Simulation summary

compound & space group & case & functional & N(E) within ~0.4 eV of E$_{F}$ [states/eV per atom] \\
\hline
YNi2Zn3 & P6/mmm & - & OFR2 & 0.595 \\
TaNbSi2P2 & P4mm & As substituting for P (next to 4 Nb, 4 P and 1 Ta), 1 in 16 & TM & 0.237 \\
La$_{6}$SiP$_{2}$S$_{3}$ & C2/m & neutral v$_{\mathrm{P}}$, 36-atom supercell & HSE06 & 0.306 \\
YTiAu$_{6}$ & Pmm2 & - & HSE06 & 0.390 \\